We ran r2SCAN+rVV10 on NbTe6Zr2 (C2/m, no. 12) and found that its ΔH_f is -0.8 eV/atom.

When N8Ti7W (Fm-3m, no. 225) is calculated with r²SCAN, the ΔH_f is -1.7 eV/atom.

We ran r²SCAN on AuGe4Pt2 (R-3m, no. 166) and found that its ΔH_f is -0.2 eV/atom.

When InLu2 (P63/mmc, no. 194) is calculated with r²SCAN, the ΔH_f is -0.4 eV/atom.

We ran r²SCAN on Ba2O6PuSc (P-1, no. 2) and found that its ΔH_f is -3.4 eV/atom.

When CuPdZn (P21/m, no. 11) is calculated with r²SCAN, the ΔH_f is -0.3 eV/atom.

When ordered Na5.5Li2.5Ba7N3 (F-43m, no. 216) is calculated with r²SCAN, the ΔH_f is -0.3 eV/atom.

We ran r2SCAN+U on copper(II) diselenite (CuSe2O5) (P21/c, no. 14) and found that its ΔH_f is -0.9 eV/atom.

We ran r²SCAN on Pd8Sn2Bi (C2/m) and found that its ΔH_f is -0.4 eV/atom.

When Co2Hf2Zn (Immm, no. 71) is calculated with r²SCAN, the ΔH_f is -0.3 eV/atom.

We ran r2SCAN+rVV10 on AgBi2Se4 (C2/m) and found that its ΔH_f is -0.3 eV/atom.

When CdCl6SbTl (P312, no. 149) is calculated with r2SCAN+rVV10, the ΔH_f is -1.2 eV/atom.

When Ca4PdSn (C2/c, no. 15) is calculated with r²SCAN, the ΔH_f is -0.6 eV/atom.

We ran r2SCAN+rVV10 on CdCsInTe3 (C2/c, no. 15) and found that its ΔH_f is -0.8 eV/atom.

When Ga2NiSr2 (C2/m, no. 12) is calculated with r²SCAN, the ΔH_f is -0.4 eV/atom.

When CuNi2Pt2 (Immm, no. 71) is calculated with r²SCAN, the ΔH_f is 0.0 eV/atom.

When Ag8Al4Y (I4/mmm, no. 139) is calculated with r²SCAN, the ΔH_f is -0.2 eV/atom.

We ran r²SCAN on Al2Mn (C2/c, no. 15) and found that its ΔH_f is -0.2 eV/atom.

We ran r²SCAN on CaGaNi2 (R-3m, no. 166) and found that its ΔH_f is -0.4 eV/atom.

When LiTiCoGe (F-43m) is calculated with r²SCAN, the ΔH_f is -0.5 eV/atom.

When Br2Cl2CuFe (C2, no. 5) is calculated with r2SCAN+U+rVV10, the ΔH_f is -0.7 eV/atom.

We ran r2SCAN+rVV10 on K3La2CeSe6 (C2/m) and found that its ΔH_f is -2.1 eV/atom.

We ran r²SCAN on CuScY (Pnma, no. 62) and found that its ΔH_f is -0.2 eV/atom.

We ran r²SCAN on BaO3Pd (P63mc, no. 186) and found that its ΔH_f is -1.6 eV/atom.

We ran r²SCAN on AlIrLa (Pnma, no. 62) and found that its ΔH_f is -0.9 eV/atom.

When In4LaSc2Y (R-3m, no. 166) is calculated with r²SCAN, the ΔH_f is -0.5 eV/atom.

When CCsEr6I12 (R-3, no. 148) is calculated with r2SCAN+rVV10, the ΔH_f is -1.5 eV/atom.

We ran r²SCAN on PrRe4Si2 (Cmmm) and found that its ΔH_f is -0.5 eV/atom.

We ran r²SCAN on Ba2LaO8TaZn2 (P4/mmm, no. 123) and found that its ΔH_f is -2.9 eV/atom.

When CuScZr (Fmmm, no. 69) is calculated with r²SCAN, the ΔH_f is -0.1 eV/atom.

When Cu3SiS4 (Pmn21) is calculated with r²SCAN, the ΔH_f is -0.5 eV/atom.

When BrGeSe (C2/m, no. 12) is calculated with r2SCAN+rVV10, the ΔH_f is -0.4 eV/atom.